[PBEsol] Co diffusion along the Ru(0001)/Ti-terminated TiN(111) coincidence interface, periodic interface cell with 16:13 surface cells, 13.9° between the lattices, TiN strain 0.3% × 0.3% (remark: the same calculation in r2SCAN missed its lab check; an idealized interface): migration energy of the Co–vacancy pair on Ru sites along [2-1-10] = 2.52 eV, migration energy of the Co–vacancy pair on Ru sites along [01-10] = 2.52 eV, activation energy for migration of the Co interstitial or interstitialcy along [2-1-10] = 1.91 eV, activation energy for migration of the Co interstitial or interstitialcy along [01-10] = 1.91 eV